Simulation summary

crystal & space group & system & theory & remark & result \\
\hline
lacunar spinel AlV4S8 & F-43m, #216 & - & PBEsol+DMFT & - & largest screened d-shell local moment in the paramagnetic phase 0.695 Bohr magnetons; maximum equal-time d-shell moment 1.926 Bohr magnetons \\
Hf5SnSb2 & C2/c & Ge substituting for Sn, 1 in 4 & DFT (LDA) & - & density of electronic states g(E) within roughly 0.4 eV on either side of the Fermi level 0.701 states/eV per atom \\
VRb2Cl5Br & I4mm, #107 & Ta on the vanadium site, 1 in 4 & DFT-r2SCAN & doubtful: the run may have ended in a false, metastable or unconverged electronic or spin state & density of electronic states g(E) within roughly 0.4 eV on either side of the Fermi level 0.205 states/eV per atom; electron spin polarization in an energy window around E_F 99.90 %; maximum atom-resolved spin moment 1.469 Bohr magnetons \\
FeCoPt & Imm2 & (100) surface, 6.6 Å film & EAM (force field) & - & surface energy per unit area 2.7 J/m2 \\
Sn3Pd2RuMg3 & P-62m, #189 & Bi on the Sn site, 1 in 9 & optB88-vdW & - & density of electronic states g(E) within roughly 0.4 eV on either side of the Fermi level 0.404 states/eV per atom \\
La2ZnCrO6 & R-3 & - & r²SCAN+rVV10 & - & maximum atom-resolved spin moment 1.829 Bohr magnetons \\
In2Co & I4/mcm, #140 & (101) slab, 4.2 Å film & DFT-PBEsol & doubtful: the cells may differ in a second way, such as a distortion that only some of them made, so their differences needn't come from the stated change & surface energy per unit area 1.0 J/m2 \\
CdK2GeSe4 & - & thin film exposing the (100) face, about 8 Å thick (on the ordered crystal's own axes) & DFT-PBEsol & - & conduction band minimum below the vacuum level 3.9 eV \\
Ti3Zn2O8 & C2/m, #12 & Cd on the Zn site, 1 in 4 & r²SCAN+D3(BJ)-ATM & - & substitution energy E_sub 0.7 eV \\
Ge2Si & C2, #5 & (100) slab, 8.3 Å film, hydrogen-capped & DFT-PBEsol & - & conduction band minimum below the vacuum level 3.5 eV \\
Co6Sc2B & Fm-3m, #225 & neutral B monovacancy, 36-atom cell, from the pure elements & MACE-MPA-0 (machine-learned potential) & - & formation energy E_f 2.1 eV \\
SnSi5 & P3m1, #156 & neutral Si on the Sn site (site 1 of 2), 36-atom cell & DFT-HSE06 & - & density of electronic states g(E) within roughly 0.4 eV on either side of the Fermi level 0.036 states/eV per atom \\
Mg2Pt6B & P4/mmm & neutral Pt-on-Mg antisite, 36-atom cell, from the pure elements & PET-OMat-S (machine-learned potential) & - & formation energy E_f 2.9 eV \\
Cs2PtHgBr6 & I4/mmm & - & DFT-r2SCAN & doubtful & harmonic average of the effective mass of holes over crystal directions 0.396 m_e \\
Al4SeS3Cl4 & P3m1, #156 & - & PET-MAD-S 1.6+D3(BJ) (machine-learned potential) & - & formation energy from the elements -1.5 eV per atom \\
ZrSc4N4 & I4/m, #87 & Bi on the Sc site, 1 in 16 & DFT-HSE06 & - & substitution energy E_sub 6.9 eV \\
ScMgSe2 & P-3m1, #164 & N on the Se site (next to 3 Mg and 3 Sc), 1 in 18 & DFT-r2SCAN & - & unit cell dimension a 3.837 Å; unit cell dimension c 18.75 Å; average bond length at the dopant site (6 nearest neighbors) 2.307 Å; lattice volume change on a per-atom basis -2.544 % \\
AlNiIrY2 & Imm2, #44 & (100) slab, 6.2 Å film & DFT-r2SCAN & - & vacuum work function 3.3 eV \\
ordered NbAs0.125P0.875 & P1, #1 & neutral P monovacancy (site 4 of 4), 32-atom cell & HLE17 & - & calculated occupied-unoccupied gap 0.000 eV \\
Cu2AgPS4 & Pmn2_1, #31 & Mn on the P site, 1 in 4 & DFT-PBEsol & - & substitution energy E_sub -0.2 eV \\
ordered Mn8Si0.5Ge0.5 & C2/m, #12 & - & DFT-PBEsol & - & longitudinal acoustic velocity (polycrystalline average) 7.053 km s⁻¹; isotropic aggregate V_S 3.545 km s⁻¹; Debye temperature from elastic constants 538.8 K \\
Rh2Pt & Pnma & neutral Pt vacancy, 24-atom cell, Rh-rich & PET-MAD-S 1.6 (machine-learned potential) & - & formation energy E_f 1.9 eV \\
Ti4N3 & I4/mmm, #139 & - & DFT-HSE06 & - & formation energy from the elements -1.7 eV per atom \\
ZrScP2 & R-3m, #166 & (11-20) slab, 7.4 Å film & DFT-PBEsol & doubtful & density of electronic states g(E) within roughly 0.2 eV on either side of the Fermi level 0.490 states/eV per atom \\